Calculated properties

At the r2SCAN+rVV10 level, the P6$_{3}$/mmc Co(0001)/P$\bar{4}$m2 AlInAs$_{2}$(100) [zincblende (110)] interface shows a d$_{min}$ (film–substrate) of 2.42 angstrom and an interfacial dipole energy of 0.73 eV.
According to hybrid DFT (HSE06), a P$\bar{4}$m2 AlInAs$_{2}$(100) [zincblende (110)]/I$\bar{4}$2d CdSnP$_{2}$(110) stack (remark: not checked against measurements) has a VBM of AlInAs$_{2}$ relative to CdSnP$_{2}$ of 0.21 eV and a CBM of AlInAs$_{2}$ relative to CdSnP$_{2}$ of 0.42 eV.
At the r2SCAN+rVV10 level, I-42d AgGaS2(103) on I-42d AgInS2(103) shows a work of separation per unit interface area of 1.47 J m-2, a closest approach of atoms across the junction of 2.28 angstrom and a dipole at the interface of -0.38 eV.
At the r2SCAN+rVV10 with HSE06 band edges level, an Ibam Ba$_{2}$ZnAs$_{2}$(010)/C2/c LuNbO$_{4}$(110) stack shows a VBM of Ba$_{2}$ZnAs$_{2}$ relative to LuNbO$_{4}$ of 3.56 eV and a CBM of Ba$_{2}$ZnAs$_{2}$ relative to LuNbO$_{4}$ of -0.53 eV.
At the DFT (r2SCAN) level, a CaTl gate electrode on a-HfO$_{2}$ (remark: a learned potential made the glass; this method failed a lab check: effective work function on HfO₂) shows an effective work function of 3.277 eV.
According to DFT (r2SCAN), a crystalline Ti$_{3}$MoN$_{4}$ gate electrode on a-ZrO$_{2}$, with 7 interfacial O atoms per nm² (remark: a learned potential made the glass; this method failed its lab check) has an effective work function of 5.088 eV.
According to a dielectric-dependent hybrid with spin–orbit coupling, the junction between β-Ga$_{2}$O$_{3}$ and β-Ga$_{1.25}$Al$_{0.75}$O$_{3}$ on a (001) β-AlGaO$_{3}$ substrate (remark: this method failed a lab check: barrier for holes) has a VBM of β-Ga2O3 relative to β-Ga1.25Al0.75O3 of 0.029 eV.
At the DFT (r2SCAN) level, a crystalline Pt$_{3}$Au gate electrode on a-Al$_{2}$O$_{3}$, with 2 interfacial O atoms per nm² (remark: a learned potential made the glass; this method failed its lab check) shows an effective work function of 5.827 eV.
At the r2SCAN+rVV10 with HSE06 band edges level, Pm$\bar{3}$m FeNi$_{3}$(111) on Fddd RuGa$_{2}$(010) (remark: this method failed a lab check: a barrier's change between two metals on one substrate) shows a Φ$_{Bn}$ of 0.82 eV and a Φ$_{Bp}$ of -0.23 eV.
At the r2SCAN+rVV10 with HSE06 band edges level, Pm$\bar{3}$m LaCd(111) on P$\bar{3}$m1 HfS$_{2}$(0001) (remark: this method failed a lab check: a barrier's change between two metals on one substrate) shows a Φ$_{Bn}$ of 0.26 eV and a Φ$_{Bp}$ of 1.59 eV.
At the HSE06 with spin–orbit coupling level, the junction between Al$_{0.25}$Ga$_{0.75}$As$_{0.6875}$P$_{0.3125}$ and In$_{0.125}$Ga$_{0.875}$As$_{0.6875}$P$_{0.3125}$ on a (001) In$_{0.375}$Ga$_{0.625}$P substrate shows a CBM of In$_{0.125}$Ga$_{0.875}$As$_{0.6875}$P$_{0.3125}$ relative to Al$_{0.25}$Ga$_{0.75}$As$_{0.6875}$P$_{0.3125}$ of -0.274 eV, a VBM of Al$_{0.25}$Ga$_{0.75}$As$_{0.6875}$P$_{0.3125}$ relative to In$_{0.125}$Ga$_{0.875}$As$_{0.6875}$P$_{0.3125}$ of -0.183 eV, a calculated energy gap of Al$_{0.25}$Ga$_{0.75}$As$_{0.6875}$P$_{0.3125}$ of 1.951 eV and a calculated energy gap of In$_{0.125}$Ga$_{0.875}$As$_{0.6875}$P$_{0.3125}$ of 1.494 eV.
At the r2SCAN+rVV10 level, the Pmmn TaNi$_{3}$(010)/Fm$\bar{3}$m PbPo(111) interface shows a d$_{min}$ (film–substrate) of 2.59 angstrom and an interfacial dipole energy of 1.35 eV.
According to r2SCAN+rVV10, a Cu(111) coating on VSi-terminated V$_{3}$Si(001) has an interface separation energy of 3.65 J m-2, a min(W$_{sep}$, 2γ_metal) of 3.65 J m-2, a Young contact angle θ$_{Y}$ of 14 deg and an interface spacing of 2.05 angstrom.
At the r2SCAN+rVV10 with HSE06 band edges level, I41/a NbO2(100) on F-43m BN(110) shows a VBM of NbO$_{2}$ relative to BN of 1.15 eV and a CBM of NbO$_{2}$ relative to BN of -3.13 eV.
At the r2SCAN with HSE06 band edges level, PtBi2 on H-terminated diamond(001) (remark: this method failed its lab check) shows a Φ$_{Bn}$ of 4.94 eV and a Φ$_{Bp}$ of 0.36 eV.
At the r2SCAN+rVV10 level, the Pbam Ti$_{9}$Se$_{2}$(010)/Fm$\bar{3}$m MgO(100) interface (remark: this method failed a lab check: work of separation) shows a work of separation per unit area of 0.96 J m-2.